{"formula": "ScAl(BO3)2", "sg": "R-3, No. 148", "case": "mobile electrons", "xc": "HSE06 + spin-orbit coupling", "Seebeck coefficient S at room temperature and doping concentration 1e+18 cm⁻³ [uV/K]": -715, "Seebeck coefficient S at room temperature and doping concentration 1e+19 cm⁻³ [uV/K]": -517, "Seebeck coefficient S at room temperature and doping concentration 1e+20 cm⁻³ [uV/K]": -321, "Seebeck coefficient S at room temperature and doping concentration 1e+21 cm⁻³ [uV/K]": -145}
{"formula": "eulytine-type Bi4Ge3O12", "case": "mobile electrons", "xc": "HSE06 + spin-orbit coupling", "Seebeck coefficient S at room temperature and doping concentration 1e+18 cm⁻³ [uV/K]": -679, "Seebeck coefficient S at room temperature and doping concentration 1e+19 cm⁻³ [uV/K]": -480, "Seebeck coefficient S at room temperature and doping concentration 1e+20 cm⁻³ [uV/K]": -281, "Seebeck coefficient S at room temperature and doping concentration 1e+21 cm⁻³ [uV/K]": -80}